Q: What does transition-state theory on ωB97M-V with Lindemann falloff give for the gas-phase reaction Si3H8 → Si2H6 + SiH2 (remark: this method missed its lab check on main-group rates; the saddle lies below the separated products)?
A: The log10 of the upper limit to the rate constant in s⁻¹ at 300 °C in 100 Pa of N2 is -3.0.

Task: estimate the LAK on r2SCAN geometries result for an O atom (bonded to 2 In and 1 Ga; 3.67 Å from the defect) at an O vacancy holding one H (charge -1; as H on metal; the missing O was bonded to 1 In, 1 Ga and 2 Zn; nearest metals Ga at 2.0 Å, In at 2.1 Å, Zn at 2.3 Å, Zn at 2.4 Å and In at 3.6 Å) in amorphous InGaZnO4 (remark: such values missed their lab check; a learned potential made the glass; it may ionize in a larger cell; metals trap two of the electrons, and in HSE06 such forms are almost never as stable as charge +1).
Answer: C_Q(¹⁷O) 5.03 MHz